Crystal	System	Functional	Total spin-up minus spin-down population of the Al atoms [electrons]	Total spin-up minus spin-down population of the O atoms [electrons]	Total spin-up minus spin-down population of the Ru atoms [electrons]
alpha-Al₂O₃	interstitial Ru atom (Ruᵢ), q = +1, S = 1/2, approximately Ci symmetry	r²SCAN on HSE06 geometries	0.00	0.24	0.76